Calculated properties

* unsupported (10-10) nanosheet of 3 cation layers taken from the wurtzite polymorph of GaN (P6_3mc), bare: r²SCAN+rVV10 (remark: not checked against measurements; the k-mesh can miss a band edge) electron affinity E_vac − E_C (bulk E_C, avg. of both faces) 3.84 eV
* clean (100) surface of silicon with p(2×2) ordering of buckled dimers, C atom (bonded to 3 H and N; one of 8 alike) of intact adsorbed Zr(NMe2)4, coverage 0.85 per nm²: r²SCAN ΔSCF on r²SCAN+rVV10 geometries (remark: its lab check passed, but had no case like this) binding energy E_b of the carbon 1s level with respect to the vacuum level of the surface without adsorbates (calibrated to one measured line) 290.97 eV